Computed values

formula	system	functional	remark	result
a regular Zn-O bond near the interface of amorphous HfO2 on amorphous InGaZn4O7	0.2 Å into the amorphous HfO2 from interface 1, total charge 0, reaction: among the atoms of Zn-O + H2O, a step that breaks O-Hf and O-H and forms Ga-O, Zn-O, Zn-O, O-Hf and O-H	HISS + transition-state theory with a kT/h prefactor	one path at one site in one model; a more direct path may be much lower; an end point may not be fully relaxed; not checked against measurements	log10 k_f (k_f in s⁻¹, ZPE-corrected) at 125 °C 3.1; log10 k_f (k_f in s⁻¹, ZPE-corrected) at 400 °C 7.4
O vacancy near the amorphous HfO2/amorphous InGa3Zn2O8 interface	0.7 Å into the amorphous InGa3Zn2O8 from interface 2, total charge +1, reaction: H in the O vacancy → the vacancy + H on a nearby anion	HSE06 + transition-state theory with a kT/h prefactor	one path at one site in one model; may include a change elsewhere in the stack; not checked against measurements	log10 k_f (k_f in s⁻¹, ZPE-corrected) at 125 °C -1.0; log10 k_f (k_f in s⁻¹, ZPE-corrected) at 400 °C 4.9
Si dangling bond with two Ge back bonds and one O back bond near the interface between a HfO2/SiO2 stack and Si0.75Ge0.25(001) strained to the Si lattice constant	0.4 Å into the Si0.75Ge0.25 from interface 4, the lower (001) face of Si0.75Ge0.25 against SiO2, total charge 0, reaction: among the atoms of Si• + H2S, a step that breaks Hf-S and forms Si-S and Hf-H	HISS + transition-state theory with a kT/h prefactor	one path at one site in one model; a more direct path may be much lower; not checked against measurements	log10 k_f (k_f in s⁻¹, ZPE-corrected) at 125 °C 4.1; log10 k_f (k_f in s⁻¹, ZPE-corrected) at 400 °C 7.9; log10 k_r (s⁻¹, ZPE-corrected, T = 125 °C) 9.6; log10 k_r (s⁻¹, ZPE-corrected, T = 400 °C) 11.2
oxygen vacancy near the a-SiO2/a-InGaZnO4 interface (model 2)	0.5 Å into the amorphous InGaZnO4 from interface 2, total charge +1, reaction: H in the O vacancy → the vacancy + H on a nearby anion	HISS + transition-state theory with a kT/h prefactor	one path at one site in one model; may include a change elsewhere in the stack; not checked against measurements	log10 k_f (k_f in s⁻¹, ZPE-corrected) at 125 °C -2.1; log10 k_f (k_f in s⁻¹, ZPE-corrected) at 400 °C 4.3; log10 k_r (s⁻¹, ZPE-corrected, T = 125 °C) 8.7; log10 k_r (s⁻¹, ZPE-corrected, T = 400 °C) 10.6
an O vacancy near the interface of amorphous Al2O3 on amorphous In3GaZn2O8	5.1 Å into the amorphous Al2O3 from interface 2, total charge +2, reaction: H in the O vacancy + H on a nearby anion → the vacancy + H2	HSE06 + transition-state theory with a kT/h prefactor	one path at one site in one model; the H2 is bound to the site; an end point may not be fully relaxed; not checked against measurements	log10 k_f (k_f in s⁻¹, ZPE-corrected) at 125 °C 1.7; log10 k_f (k_f in s⁻¹, ZPE-corrected) at 400 °C 6.5
Si dangling bond backed by two C and one N near the nitrided SiO2/4H-SiC(11-20) interface	0.6 Å into the 4H-SiC from interface 2, total charge 0, reaction: Si• + NH3 → Si-NH2 + H	r²SCAN + transition-state theory with a kT/h prefactor	one path at one site in one model; the bonds that change differ from those named; not checked against measurements	log10 k_f (k_f in s⁻¹, ZPE-corrected) at 125 °C -6.2; log10 k_f (k_f in s⁻¹, ZPE-corrected) at 400 °C 1.9; log10 k_r (s⁻¹, ZPE-corrected, T = 125 °C) 4.7; log10 k_r (s⁻¹, ZPE-corrected, T = 400 °C) 8.3
near-interfacial N-centered dangling bond (back-bond atoms: 2 Si) in a nitrided-SiO2-on-Si(110) structure	0.3 Å into the amorphous SiO2 from interface 2, total charge +1, reaction: N-H → bare N + H in a nearby bond	HSE06 + transition-state theory with a kT/h prefactor	one path at one site in one model; a carrier stays in the bands, so the reacting atoms have another charge; not checked against measurements	log10 k_f (k_f in s⁻¹, ZPE-corrected) at 125 °C -25.7; log10 k_f (k_f in s⁻¹, ZPE-corrected) at 400 °C -9.7; log10 k_r (s⁻¹, ZPE-corrected, T = 125 °C) 1.1; log10 k_r (s⁻¹, ZPE-corrected, T = 400 °C) 6.2
normal Ge-Ge bond near the interface between nitrided GeO2 and Ge(001)	1.1 Å into the Ge from interface 2, total charge 0, reaction: among the atoms of Ge-Ge + HF, a step that breaks Ge-Ge and F-H and forms Ge-H, Ge-H and Ge-F	r²SCAN + transition-state theory with a kT/h prefactor	one path at one site in one model; a more direct path may be much lower; not checked against measurements	log10 k_f (k_f in s⁻¹, ZPE-corrected) at 125 °C -7.0; log10 k_f (k_f in s⁻¹, ZPE-corrected) at 400 °C 1.4; log10 k_r (s⁻¹, ZPE-corrected, T = 125 °C) -1.0; log10 k_r (s⁻¹, ZPE-corrected, T = 400 °C) 4.9